Simulation summary

HfNbCu [P4/nmm] was studied in PET-MAD-S 1.6 (machine-learned potential), where its polycrystalline shear modulus in the Voigt-Reuss-Hill approximation equals 45.95 GPa, its E<sub>Hill</sub> equals 122.8 GPa, its c<sub>11</sub> equals 161.3 GPa, its c<sub>12</sub> equals 105.2 GPa, its c<sub>13</sub> equals 99.57 GPa and its c<sub>33</sub> equals 201.3 GPa.

HfVSi<sub>2</sub>C<sub>4</sub> [P3m1] was studied in SevenNet-0 (machine-learned potential), where its polycrystalline shear modulus in the Voigt-Reuss-Hill approximation equals 63.36 GPa, its E<sub>Hill</sub> equals 172.7 GPa, its c<sub>11</sub> equals 311.0 GPa, its c<sub>12</sub> equals 166.9 GPa, its c<sub>13</sub> equals 151.9 GPa and its c<sub>33</sub> equals 320.9 GPa.

Within PBEsol, In<sub>2</sub>Ga<sub>4</sub>PAs<sub>5</sub> [Pmm2] is found to have a polycrystalline shear modulus in the Voigt-Reuss-Hill approximation of 37.65 GPa, an E<sub>Hill</sub> of 94.98 GPa, a Poisson's ratio ν<sub>H</sub> in the Hill approximation of 0.262, an empirically estimated Vickers hardness of 5.685 GPa, a polycrystalline longitudinal sound velocity of 4.694 km/s and a transverse acoustic velocity v<sub>T</sub> in polycrystalline form of 2.668 km/s.

ZnIn<sub>2</sub>S<sub>2</sub>Se<sub>2</sub> [C2] was studied in PBEsol, where its polycrystalline shear modulus in the Voigt-Reuss-Hill approximation equals 19.17 GPa, its E<sub>Hill</sub> equals 48.69 GPa, its Poisson's ratio ν<sub>H</sub> in the Hill approximation equals 0.270, its polycrystalline longitudinal sound velocity equals 3.519 km/s and its transverse acoustic velocity v<sub>T</sub> in polycrystalline form equals 1.976 km/s.

Within PET-OMat-S (machine-learned potential), In<sub>2</sub>AlAs<sub>2</sub>N [Imm2] is found to have a polycrystalline shear modulus in the Voigt-Reuss-Hill approximation of 22.57 GPa, an E<sub>Hill</sub> of 61.35 GPa, a Poisson's ratio ν<sub>H</sub> in the Hill approximation of 0.359, an empirically estimated Vickers hardness of 3.408 GPa, a polycrystalline longitudinal sound velocity of 4.396 km/s and a transverse acoustic velocity v<sub>T</sub> in polycrystalline form of 2.061 km/s.

ErCoZn [Imma] was studied in PET-OMat-S (machine-learned potential), where its polycrystalline shear modulus in the Voigt-Reuss-Hill approximation equals 37.53 GPa, its E<sub>Hill</sub> equals 100.2 GPa, its Poisson's ratio ν<sub>H</sub> in the Hill approximation equals 0.335, its polycrystalline longitudinal sound velocity equals 3.936 km/s, its transverse acoustic velocity v<sub>T</sub> in polycrystalline form equals 1.959 km/s and its θ<sub>D</sub> from elastic constants equals 257.1 K.

Within PET-OMat-S (machine-learned potential), Cs2AuSb [Cmcm] is found to have a polycrystalline shear modulus in the Voigt-Reuss-Hill approximation of 6.04 GPa, an E<sub>Hill</sub> of 15.75 GPa, a Poisson's ratio ν<sub>H</sub> in the Hill approximation of 0.305, a polycrystalline longitudinal sound velocity of 1.970 km/s, a transverse acoustic velocity v<sub>T</sub> in polycrystalline form of 1.044 km/s and a θ<sub>D</sub> from elastic constants of 98.53 K.

Sr<sub>2</sub>ZnAsSb [P2<sub>1</sub>/m] was studied in PBEsol, where its polycrystalline shear modulus in the Voigt-Reuss-Hill approximation equals 17.13 GPa, its E<sub>Hill</sub> equals 43.92 GPa, its highest zone-center phonon frequency of the computed cell equals 265.5 cm^-1, its Poisson's ratio ν<sub>H</sub> in the Hill approximation equals 0.282, its polycrystalline longitudinal sound velocity equals 3.413 km/s and its transverse acoustic velocity v<sub>T</sub> in polycrystalline form equals 1.880 km/s.

Within PET-OMat-S (machine-learned potential), MgIrZn [Imma] is found to have a polycrystalline shear modulus in the Voigt-Reuss-Hill approximation of 59.35 GPa, an E<sub>Hill</sub> of 153.9 GPa, a Poisson's ratio ν<sub>H</sub> in the Hill approximation of 0.296, a polycrystalline longitudinal sound velocity of 4.607 km/s, a transverse acoustic velocity v<sub>T</sub> in polycrystalline form of 2.478 km/s and a θ<sub>D</sub> from elastic constants of 325.9 K.

Within SevenNet-0 (machine-learned potential), Cs<sub>2</sub>AuCl [R-3m] is found to have a polycrystalline shear modulus in the Voigt-Reuss-Hill approximation of 2.91 GPa, an E<sub>Hill</sub> of 8.00 GPa, a c<sub>11</sub> of 13.05 GPa, a c<sub>12</sub> of 7.87 GPa, a c<sub>13</sub> of 9.92 GPa and a c<sub>33</sub> of 13.91 GPa.

Within PET-OMat-S (machine-learned potential), Sc<sub>3</sub>IrRuTl [I4/mmm] is found to have a polycrystalline shear modulus in the Voigt-Reuss-Hill approximation of 47.87 GPa, an E<sub>Hill</sub> of 122.4 GPa, a highest zone-center phonon frequency of the computed cell of 314.2 cm^-1, an energy relative to the composition-weighted average of Sc<sub>3</sub>Ru<sub>2</sub>Tl and Sc<sub>3</sub>Ir<sub>2</sub>Tl in their P4/mmm forms of -18.18 meV atom⁻¹, a Poisson's ratio ν<sub>H</sub> in the Hill approximation of 0.278 and a polycrystalline longitudinal sound velocity of 4.101 km/s.

Within PET-OMat-S (machine-learned potential), Y<sub>4</sub>InGaN<sub>6</sub> [P2/m] is found to have a polycrystalline shear modulus in the Voigt-Reuss-Hill approximation of 58.19 GPa, an E<sub>Hill</sub> of 155.3 GPa, a Poisson's ratio ν<sub>H</sub> in the Hill approximation of 0.334, a polycrystalline longitudinal sound velocity of 6.068 km/s, a transverse acoustic velocity v<sub>T</sub> in polycrystalline form of 3.029 km/s and a θ<sub>D</sub> from elastic constants of 423.7 K.

Within Stillinger-Weber (force field), Cd<sub>5</sub>SSe<sub>3</sub>Te [Imm2] is found to have a polycrystalline shear modulus in the Voigt-Reuss-Hill approximation of 29.06 GPa, an E<sub>Hill</sub> of 73.40 GPa, a Poisson's ratio ν<sub>H</sub> in the Hill approximation of 0.263, a polycrystalline longitudinal sound velocity of 4.004 km/s, a transverse acoustic velocity v<sub>T</sub> in polycrystalline form of 2.271 km/s and a θ<sub>D</sub> from elastic constants of 246.8 K.

Within MACE-MPA-0 (machine-learned potential), MgCdZn2O4 [I-4m2] is found to have a polycrystalline shear modulus in the Voigt-Reuss-Hill approximation of 60.06 GPa, an E<sub>Hill</sub> of 158.7 GPa, a c<sub>11</sub> of 202.3 GPa, a c<sub>12</sub> of 106.5 GPa, a c<sub>13</sub> of 122.7 GPa and a c<sub>33</sub> of 233.5 GPa.

Ba<sub>3</sub>Au<sub>2</sub>Zn<sub>2</sub>As<sub>4</sub> [P-3m1] was studied in PBEsol, where its polycrystalline shear modulus in the Voigt-Reuss-Hill approximation equals 30.87 GPa, its E<sub>Hill</sub> equals 78.73 GPa, its c<sub>11</sub> equals 112.5 GPa, its c<sub>12</sub> equals 42.79 GPa, its c<sub>13</sub> equals 33.55 GPa and its c<sub>33</sub> equals 86.70 GPa.

Within PET-OMAD-S (machine-learned potential), Ga<sub>4</sub>C<sub>2</sub>SSe [I-4] is found to have a polycrystalline shear modulus in the Voigt-Reuss-Hill approximation of 63.67 GPa, an E<sub>Hill</sub> of 157.9 GPa, a c<sub>11</sub> of 162.7 GPa, a c<sub>12</sub> of 66.21 GPa, a c<sub>13</sub> of 73.91 GPa and a c<sub>33</sub> of 159.3 GPa.

Within EAM (force field), TaCoAl5 [P4/mmm] (remark: doubtful: it relaxed to a cell whose proportions differ from the given one's by over 8%) is found to have a polycrystalline shear modulus in the Voigt-Reuss-Hill approximation of 16.93 GPa, an E<sub>Hill</sub> of 46.78 GPa, a c<sub>11</sub> of 71.99 GPa, a c<sub>12</sub> of 65.49 GPa, a c<sub>13</sub> of 57.82 GPa and a c<sub>33</sub> of 85.08 GPa.

Within MACE-MPA-0+D3(BJ) (machine-learned potential), BiAsSe<sub>3</sub> [R3m] is found to have a polycrystalline shear modulus in the Voigt-Reuss-Hill approximation of 18.93 GPa, an E<sub>Hill</sub> of 49.65 GPa, a c<sub>11</sub> of 82.66 GPa, a c<sub>12</sub> of 33.05 GPa, a c<sub>13</sub> of 32.08 GPa and a c<sub>33</sub> of 48.80 GPa.

Within PET-OMat-S (machine-learned potential), AgSn<sub>2</sub>Sb [R-3m] is found to have a polycrystalline shear modulus in the Voigt-Reuss-Hill approximation of 16.74 GPa, an E<sub>Hill</sub> of 44.50 GPa, a c<sub>11</sub> of 68.28 GPa, a c<sub>12</sub> of 28.89 GPa, a c<sub>13</sub> of 35.50 GPa and a c<sub>33</sub> of 55.66 GPa.

Within MACE-MPA-0 (machine-learned potential), Ni<sub>5</sub>Si [Cmmm] is found to have a polycrystalline shear modulus in the Voigt-Reuss-Hill approximation of 82.20 GPa, an E<sub>Hill</sub> of 217.4 GPa, a Poisson's ratio ν<sub>H</sub> in the Hill approximation of 0.323, a polycrystalline longitudinal sound velocity of 6.171 km/s, a transverse acoustic velocity v<sub>T</sub> in polycrystalline form of 3.158 km/s and a θ<sub>D</sub> from elastic constants of 476.5 K.

Within SevenNet-0 (machine-learned potential), FeRuSi<sub>8</sub> [Cmmm] is found to have a polycrystalline shear modulus in the Voigt-Reuss-Hill approximation of 21.43 GPa, an E<sub>Hill</sub> of 60.40 GPa, a Poisson's ratio ν<sub>H</sub> in the Hill approximation of 0.409, a polycrystalline longitudinal sound velocity of 5.702 km/s, a transverse acoustic velocity v<sub>T</sub> in polycrystalline form of 2.234 km/s and a θ<sub>D</sub> from elastic constants of 307.3 K.

HfTi5C3N3 [P4mm] was studied in PET-MAD-S 1.6 (machine-learned potential), where its polycrystalline shear modulus in the Voigt-Reuss-Hill approximation equals 169.6 GPa, its E<sub>Hill</sub> equals 414.8 GPa, its c<sub>11</sub> equals 458.5 GPa, its c<sub>12</sub> equals 178.6 GPa, its c<sub>13</sub> equals 105.5 GPa and its c<sub>33</sub> equals 550.7 GPa.

Be<sub>2</sub>Ge<sub>2</sub>PBi<sub>3</sub> [C2] was studied in PET-OMat-S (machine-learned potential), where its polycrystalline shear modulus in the Voigt-Reuss-Hill approximation equals 28.91 GPa, its E<sub>Hill</sub> equals 72.71 GPa, its highest zone-center phonon frequency of the computed cell equals 558.3 cm^-1, its Poisson's ratio ν<sub>H</sub> in the Hill approximation equals 0.258, its polycrystalline longitudinal sound velocity equals 3.658 km/s and its transverse acoustic velocity v<sub>T</sub> in polycrystalline form equals 2.091 km/s.

Within PET-OMat-S (machine-learned potential), MgPdTe [F-43m] is found to have a polycrystalline shear modulus in the Voigt-Reuss-Hill approximation of 13.14 GPa, an E<sub>Hill</sub> of 37.20 GPa, a c<sub>11</sub> of 85.64 GPa, a c<sub>12</sub> of 66.82 GPa, a c<sub>44</sub> of 16.44 GPa and a Poisson's ratio ν<sub>H</sub> in the Hill approximation of 0.415.

Zr<sub>4</sub>InN<sub>2</sub>S [P-6m2] was studied in SevenNet-0 (machine-learned potential), where its polycrystalline shear modulus in the Voigt-Reuss-Hill approximation equals 49.13 GPa, its E<sub>Hill</sub> equals 132.1 GPa, its c<sub>11</sub> equals 197.6 GPa, its c<sub>12</sub> equals 97.49 GPa, its c<sub>13</sub> equals 120.3 GPa and its c<sub>33</sub> equals 206.6 GPa.

Within PET-OMat-S (machine-learned potential), In<sub>5</sub>P<sub>2</sub>As<sub>2</sub>Sb [I-4m2] is found to have a polycrystalline shear modulus in the Voigt-Reuss-Hill approximation of 24.76 GPa, an E<sub>Hill</sub> of 63.31 GPa, a c<sub>11</sub> of 85.71 GPa, a c<sub>12</sub> of 19.74 GPa, a c<sub>13</sub> of 37.24 GPa and a c<sub>33</sub> of 69.19 GPa.

Within PET-OMAD-S (machine-learned potential), Zr<sub>2</sub>Ti<sub>2</sub>SnSb [I4mm] is found to have a polycrystalline shear modulus in the Voigt-Reuss-Hill approximation of 37.84 GPa, an E<sub>Hill</sub> of 101.7 GPa, a c<sub>11</sub> of 127.5 GPa, a c<sub>12</sub> of 107.7 GPa, a c<sub>13</sub> of 82.53 GPa and a c<sub>33</sub> of 184.0 GPa.

Within MACE-MPA-0 (machine-learned potential), B<sub>4</sub>Al<sub>3</sub>Sb<sub>4</sub>As<sub>3</sub> [R3m] is found to have a polycrystalline shear modulus in the Voigt-Reuss-Hill approximation of 34.36 GPa, an E<sub>Hill</sub> of 90.70 GPa, a c<sub>11</sub> of 125.5 GPa, a c<sub>12</sub> of 56.19 GPa, a c<sub>13</sub> of 57.99 GPa and a c<sub>33</sub> of 166.2 GPa.

Hf<sub>2</sub>SnAs<sub>3</sub> [P-4m2] was studied in SevenNet-0 (machine-learned potential), where its polycrystalline shear modulus in the Voigt-Reuss-Hill approximation equals 20.07 GPa, its E<sub>Hill</sub> equals 56.79 GPa, its c<sub>11</sub> equals 142.4 GPa, its c<sub>12</sub> equals 120.8 GPa, its c<sub>13</sub> equals 75.84 GPa and its c<sub>33</sub> equals 173.1 GPa.

AsPS<sub>3</sub> [Pc] was studied in PET-OMAD-S+D3(BJ) (machine-learned potential) (remark: doubtful: it relaxed to a cell whose proportions differ from the given one's by over 8%), where its polycrystalline shear modulus in the Voigt-Reuss-Hill approximation equals 22.57 GPa, its E<sub>Hill</sub> equals 53.51 GPa, its highest zone-center phonon frequency of the computed cell equals 460.1 cm^-1, its energy relative to the composition-weighted average of As<sub>2</sub>S<sub>3</sub> and P<sub>2</sub>S<sub>3</sub> in their P21/c forms equals -0.038 meV atom⁻¹ and its Poisson's ratio ν<sub>H</sub> in the Hill approximation equals 0.186.

Within PBEsol, Rb<sub>2</sub>GeCl<sub>5</sub>Br [I4mm] is found to have a polycrystalline shear modulus in the Voigt-Reuss-Hill approximation of 7.20 GPa, an E<sub>Hill</sub> of 18.25 GPa, a c<sub>11</sub> of 23.62 GPa, a c<sub>12</sub> of 5.94 GPa, a c<sub>13</sub> of 9.72 GPa and a c<sub>33</sub> of 19.29 GPa.

Within MACE-MPA-0 (machine-learned potential), Pd5InGe [P4/mmm] is found to have a polycrystalline shear modulus in the Voigt-Reuss-Hill approximation of 48.54 GPa, an E<sub>Hill</sub> of 130.2 GPa, a c<sub>11</sub> of 185.5 GPa, a c<sub>12</sub> of 114.1 GPa, a c<sub>13</sub> of 112.0 GPa and a c<sub>33</sub> of 183.7 GPa.